Calculated properties

r2SCAN meta-GGA run on orthorhombic Pt5AuZn2 [Pbam], neutral Au-on-Pt antisite defect (Au_Pt) (site 1 of 3), pure-element reservoirs, 32-atom supercell finished: E_form = 0.24 eV
PET-OMat-S+D3(BJ) (machine-learned potential) run on tetragonal Y2Sc5InN8 [P4/mmm], neutral Sc vacancy defect (Vac_Sc) (site 1 of 2), pure-element reservoirs, 32-atom supercell finished: E_form = 8.87 eV
vdW-DF3-opt1 run on ZrTi2VSi8 [Amm2], neutral Si vacancy (next to 4 Si, 2 Ti and 2 V), 36-atom cell, from the pure elements (remark: doubtful: it includes the strain energy of another functional's geometry) finished: E_form = 0.70 eV
r²SCAN+rVV10 run on monoclinic YSc5S6 [C2/m], neutral N at an interstitial site (N_i), pure-element reservoirs, 36-atom supercell finished: E_form = -0.04 eV
r2SCAN meta-GGA run on orthorhombic MgSc6Cu5 [Cmmm], neutral Sc vacancy defect (Vac_Sc) (next to 6 Cu, 2 Mg and 6 Sc), pure-element reservoirs, 36-atom supercell finished: E_form = 0.71 eV
DFT (PBEsol) run on orthorhombic Zn2CdTe3 [Cmc21], neutral H at an interstitial site (H_i), pure-element reservoirs, 36-atom supercell (remark: doubtful) finished: E_form = 1.78 eV
HSE06+D3(BJ) run on monoclinic iodine [P2/c], neutral monovacancy (Vac_I) (site 1 of 2), pure-element reservoirs, 32-atom supercell (remark: doubtful: it includes the strain energy of another functional's geometry) finished: E_form = 1.06 eV
PET-OMAD-S (machine-learned potential) run on rhombohedral Hf3NbAl8 [R3m], neutral Al vacancy defect (Vac_Al) (site 2 of 4), pure-element reservoirs, 48-atom supercell finished: E_form = 1.47 eV
DFT (PBEsol) run on Sr3Bi2 [R-3c], neutral H interstitial, 30-atom cell, Bi-rich finished: E_form = 0.72 eV
HSE06 hybrid DFT run on rhombohedral BeHg6Te7 [R3], neutral Te vacancy defect (Vac_Te) (site 3 of 3), pure-element reservoirs, 28-atom supercell (remark: doubtful: it includes the strain energy of another functional's geometry) finished: E_form = 1.63 eV
AM05 run on Al7P3As4 [P1], neutral H interstitial, 28-atom cell, from the pure elements (remark: doubtful: it includes the strain energy of another functional's geometry) finished: E_form = 1.68 eV
rMS-RPBEl run on tetragonal CrRh6Ga [P4/mmm], neutral Ga-on-Rh antisite defect (Ga_Rh) (next to 4 Ga and 8 Rh), pure-element reservoirs, 32-atom supercell (remark: doubtful: it includes the strain energy of another functional's geometry) finished: E_form = -0.77 eV